DFT results

HSE06+D3(BJ) gives TaSn2S4Se2 [Cm, No. 8] an electronic density of states near the Fermi level (within about 0.2 eV) of 0.163 states/eV per atom.
r2SCAN meta-GGA predicts that LaPdAuGe2 [P4/nmm, No. 129] has an electronic density of states near the Fermi level (within about 0.2 eV) of 0.383 states/eV per atom.
GGA-PBEsol gives the (10-10) surface of MgYNi2Si2 [P-3m1] (7.0 Å film) an electronic density of states near the Fermi level (within about 0.2 eV) of 0.577 states/eV per atom.
r2SCAN meta-GGA gives Pd5Cu4 [I4/mmm, No. 139] an electronic density of states near the Fermi level (within about 0.2 eV) of 0.694 states/eV per atom.
GGA-PBEsol gives SnBiSe3 [P2_1/m, No. 11] an electronic density of states near the Fermi level (within about 0.2 eV) of 0.356 states/eV per atom.
HSE06 hybrid DFT predicts that CaMg2Cu2 [C2/m, No. 12] has an electronic density of states near the Fermi level (within about 0.2 eV) of 0.359 states/eV per atom.
r2SCAN+SOC predicts that the Ti2MoGe2Si4(001) surface [C222, No. 21] (19.6 Å film) has an electronic density of states near the Fermi level (within about 0.2 eV) of 0.526 states/eV per atom.
GGA-PBEsol gives Sc2HfGa [P4/mmm, No. 123] an electronic density of states near the Fermi level (within about 0.2 eV) of 0.922 states/eV per atom, a Hill shear modulus of 52.51 GPa, an isotropic Young's modulus in the Voigt–Reuss–Hill (VRH) scheme of 130.6 GPa, a c11 of 149.2 GPa, a c12 of 34.68 GPa and a c13 of 71.31 GPa.
r2SCAN meta-GGA predicts that the (010) surface of TiSiGe [Fdd2] (10.8 Å film) has an electronic density of states near the Fermi level (within about 0.2 eV) of 0.632 states/eV per atom.
MVS predicts that MgScZr2 [P4mm] has an electronic density of states near the Fermi level (within about 0.2 eV) of 1.074 states/eV per atom and an average Fermi velocity of 2.121 10⁵ m/s.
GGA-PBEsol predicts that the Zn2InSb2(11-20) surface [P-3m1, No. 164] (6.5 Å film) has an electronic density of states near the Fermi level (within about 0.2 eV) of 0.374 states/eV per atom.
HSE06 hybrid DFT predicts that the WRu3(100) surface [I4/mmm, No. 139] (5.7 Å film) has an electronic density of states near the Fermi level (within about 0.2 eV) of 0.722 states/eV per atom.